DFT results

* Cu1 Sb1 Sr1 [P-6m2]: PBEsol lowest q = 0 optical phonon frequency ν_opt (minus sign if imaginary) 87.08 cm^-1, phonon-limited basal-plane resistivity at 300 K 41.77 uOhm cm, phonon-limited resistivity along the c axis at 300 K 69.74 uOhm cm, λ 0.183, conduction-electron mean free path at 300 K 10.45 nm
* Cl2 Pt1 S2 [C2/m], uniaxial strain ε = +0.8% along [010]: rVV10 lowest q = 0 optical phonon frequency ν_opt (minus sign if imaginary) 96.05 cm^-1
* Ag2 Sr1 Zn3 [P6/mmm]: PBEsol lowest q = 0 optical phonon frequency ν_opt (minus sign if imaginary) 74.76 cm^-1, phonon-limited basal-plane resistivity at 300 K 15.67 uOhm cm, phonon-limited resistivity along the c axis at 300 K 10.13 uOhm cm, λ 0.501, conduction-electron mean free path at 300 K 8.600 nm
* Sr2BiTaO6 [Fm-3m]: HSE06 lowest q = 0 optical phonon frequency ν_opt (minus sign if imaginary) -203.8 cm^-1
* S1 Se1 Te4 Zn6 [I222], (010)-plane biaxial strain: -2.4%, cell clamped out of plane: PBEsol lowest q = 0 optical phonon frequency ν_opt (minus sign if imaginary) 36.98 cm^-1
* Ca3 Lu2 Ni6 Y1 [Cmmm], at the lattice parameters of Ca3YLu2Rh6: PET-OMat-S (machine-learned potential) lowest q = 0 optical phonon frequency ν_opt (minus sign if imaginary) 57.36 cm^-1
* Ag2CdSiSeTe3 [Cm]: SevenNet-l3i5 (machine-learned potential) lowest q = 0 optical phonon frequency ν_opt (minus sign if imaginary) 24.39 cm^-1
* Al4 Nb1 Ti3 [Pm]: r2SCAN lowest q = 0 optical phonon frequency ν_opt (minus sign if imaginary) 151.9 cm^-1
* Pt8 Re1 [I4/mmm]: MACE-MPA-0 (machine-learned potential) lowest q = 0 optical phonon frequency ν_opt (minus sign if imaginary) 86.31 cm^-1
* Ga2ZnGeO6 [R3]: HSE06 lowest q = 0 optical phonon frequency ν_opt (minus sign if imaginary) 123.2 cm^-1
* orthorhombic MoB, +1% (010) biaxial strain: r2SCAN lowest q = 0 optical phonon frequency ν_opt (minus sign if imaginary) 197.9 cm^-1
* Cu2 Ge1 Hg1 S2 Te2 [Fmm2], +0.8% (010) biaxial strain: PBEsol lowest q = 0 optical phonon frequency ν_opt (minus sign if imaginary) 25.24 cm^-1